Computed values

With r²SCAN, we obtain for ErAlTeO$_6$ [P-31c] an E$_{form}$ of -2.61 eV per atom.

With r²SCAN, we obtain for CoPd$_6$Cu [C2/m] an E$_{form}$ of -0.02 eV per atom.

Calculations on C$_{13}$H$_{18}$O$_6$ [C2] with r2SCAN+rVV10 yield an E$_{form}$ of -0.35 eV per atom.

Calculations on Gd$_5$Po$_2$O$_{10}$Cl$_3$ [C2/m] with r²SCAN yield an E$_{form}$ of -2.80 eV per atom.

Calculations on Rh4PtZn5 [P4/mmm] with r²SCAN yield an E$_{form}$ of -0.49 eV per atom.

Calculations on La$_6$PuO$_{12}$ [R-3] with r2SCAN+U yield an E$_{form}$ of -3.63 eV per atom.

Calculations on molybdenum tetrafluoride [P1] with r2SCAN+U+rVV10 yield an E$_{form}$ of -2.67 eV per atom.

Calculations on La$_3$AgZn$_8$ [R3m] with r²SCAN yield an E$_{form}$ of -0.26 eV per atom.

Calculations on NaTl$_2$InI$_6$ [R3] with r2SCAN+rVV10 yield an E$_{form}$ of -0.79 eV per atom.

Calculations on C$_{14}$H$_{20}$CoN$_{10}$O$_8$ [P-1] with r2SCAN+rVV10 yield an E$_{form}$ of -0.44 eV per atom.

With r²SCAN, we obtain for ordered ZnGa$_{0.5}$Al$_{0.5}$ [Pmma] an E$_{form}$ of 0.06 eV per atom.

With r2SCAN+U, we obtain for PbMnIrO$_6$ [P-31c] an E$_{form}$ of -1.31 eV per atom.